{"compound": "sodium indium arsenide NaInAs2", "space_group": "P-421m", "method": "r2SCAN+rVV10", "net moment [μB per atom]": 0.0}
{"compound": "YMnFe4 intermetallic", "space_group": "F-43m", "system": "(2 1 1) slab", "method": "r2SCAN", "surface energy [J/m²]": 1.7}
{"compound": "magnesium rhodium sulfide MgRh2S4", "space_group": "Fd-3m", "method": "r2SCAN", "shear modulus [GPa]": 39, "Young's modulus [GPa]": 103}
{"compound": "Sr3ON4", "space_group": "I4/mmm", "system": "(3 1 0) slab", "method": "r2SCAN+rVV10", "surface energy [J/m²]": 0.9}
{"compound": "LiCaSc8B8O3N3", "space_group": "P3m1", "method": "PBEsol", "net moment [μB per atom]": 0.0}
{"compound": "AcPb3 intermetallic", "space_group": "Cmcm", "system": "(1 5 0) slab", "method": "r2SCAN", "work function [eV]": 3.4}
{"compound": "Li4MgZn12Al12 intermetallic", "space_group": "I-43m", "method": "r2SCAN", "ratio of the second-greatest to the greatest of the three principal plasma energies": 1, "share of sunlight that a flat surface absorbs [%]": 24, "transmittance of daylight through a film 10 nm thick [%]": 7, "plasmonic quality −ε1/ε2 at 250 nm": 3.19, "reflectance at 250 nm [%]": 83, "contrast of the reflectance between polarisations at 250 nm [points]": 0}
{"compound": "Ba2LaAs2Cl", "space_group": "P-3m1", "system": "(01-12) slab", "method": "r2SCAN", "surface energy [J/m²]": 0.4}
{"compound": "barium bismuth telluride Ba4Bi2Te", "space_group": "I-42d", "system": "temperature: 600, bands: hse06, carriers: electrons, doping: 19", "method": "AMSET without the carriers' screening of phonons (r2SCAN's bands fitted to HSE06's, with spin-orbit coupling)", "Seebeck coefficient with 10¹⁹ electrons per cm³ at 600 K by AMSET [μV/K]": -405, "peak power factor with electrons at 600 K by AMSET [μW/(cm K²)]": 3.7, "peak power factor with electrons at 600 K by AMSET along the best axis [μW/(cm K²)]": 4.7, "ratio of the best axis's peak power factor with electrons at 600 K by AMSET to the worst axis's at that doping": 1.5, "peak figure of merit with electrons at 600 K for an assumed lattice": 0.20}
{"compound": "sodium iridium boride Na3IrB", "space_group": "P4/nmm", "method": "r2SCAN", "volume [Å³ per atom]": 25}
{"compound": "yttrium antimonide", "space_group": "P-6m2", "system": "(30-31) slab", "method": "r2SCAN", "remark": "perhaps lowered by a distortion", "surface energy [J/m²]": 0.9}
{"compound": "Zn3(CN2)2(OH)F", "space_group": "Imm2", "method": "r2SCAN+rVV10", "net moment [μB per atom]": 0.0}
{"compound": "Ca2Y3Te4Cl2", "space_group": "P-3m1", "method": "r2SCAN+rVV10", "contrast of the reflectance between polarisations at 555 nm [points]": 2}
{"compound": "lanthanum zinc niobium nitride LaZn2NbN4", "space_group": "I-42m", "method": "an independent-particle absorption spectrum (r2SCAN, shifted to HSE06's gap)", "theoretical height of the onset of absorption above the band gap [eV]": 1.06, "birefringence at 589 nm": 0.105, "refractive index at 589 nm": 2.82}
{"compound": "lead indium telluride Pb5InTe4", "space_group": "I4/mmm", "method": "PBEsol", "volume [Å³ per atom]": 33}
{"compound": "Zr10Co9CuSn2Bi8", "space_group": "P-4", "system": "temperature: 900, bands: hse06, carriers: electrons, doping: 19", "method": "AMSET without the carriers' screening of phonons (r2SCAN's bands fitted to HSE06's, with spin-orbit coupling)", "Seebeck coefficient with 10¹⁹ electrons per cm³ at 900 K by AMSET [μV/K]": -528, "peak power factor with electrons at 900 K by AMSET [μW/(cm K²)]": 27.8, "peak power factor with electrons at 900 K by AMSET along the best axis [μW/(cm K²)]": 50.6, "ratio of the best axis's peak power factor with electrons at 900 K by AMSET to the worst axis's at that doping": 3.1, "peak figure of merit with electrons at 900 K for an assumed lattice": 1.33}
{"compound": "Cr2O3F", "space_group": "Pmn21", "method": "r2SCAN", "energy of formation [eV per atom]": -2.4}
{"compound": "Be3GeS5", "space_group": "C2221", "method": "DD-r2SCANH with spin-orbit coupling", "excess of the least direct gap over the band gap by DD-r2SCANH [eV]": 0.09}
{"compound": "LaAl2N3", "space_group": "Cmc21", "method": "r2SCAN", "theoretical band gap [eV]": 2.1}
{"compound": "zinc-blende boron nitride", "system": "temperature: 300", "method": "HSE06", "lattice thermal conductivity in its best direction at 300 K by the Boltzmann equation in HSE06 [W/(m K)]": 971.23, "mean lattice thermal conductivity with one isotope of each element at 300 K by the Boltzmann equation in HSE06 [W/(m K)]": 2141.72, "share of the heat-carrying phonons' scattering that is by four-phonon collisions at 300 K by the Boltzmann equation in HSE06 [%]": 0.5, "free path beyond which half of the heat is carried at 300 K by the Boltzmann equation in HSE06 [nm]": 383.4, "lattice thermal conductivity along a at 300 K by the Boltzmann equation in HSE06 [W/(m K)]": 971.23, "lattice thermal conductivity along b at 300 K by the Boltzmann equation in HSE06 [W/(m K)]": 971.23, "measured": "thermal conductivity 7.4 W/(cm K) (zincblende)"}
{"compound": "gadolinium scandium molybdenum oxide Gd7ScMo6O30", "space_group": "R-3", "method": "r2SCAN+U", "bulk modulus [GPa]": 142}
{"compound": "Sc3MoN4", "space_group": "P2/c", "method": "HSE06", "theoretical band gap [eV]": 1.3}
{"compound": "Cr4Ga", "space_group": "R-3m", "system": "(10-14) surface", "method": "r2SCAN", "surface energy [J/m²]": 2.0}
{"compound": "NaMgScTeSe2", "space_group": "R-3m", "method": "r2SCAN", "volume [Å³ per atom]": 26}